DFT results

- alpha-quartz GeO$_{2}$ (space group P3$_{1}$21), Al substitutional on Ge paired with an Al substitutional on Ge, charge -1, spin 1/2, about C1 symmetry, nucleus: Ge with 4 O at 1.71 to 1.76 Å, 3.97 Å from the atom with the most spin: HSE06 hybrid DFT C$_{Q}$(⁷³Ge) 25.6 MHz, quadrupole asymmetry parameter 0.27, net spin within the atom's Voronoi cell 0.000 electrons, d contribution to the site's PAW-sphere spin magnetisation 0.001 electrons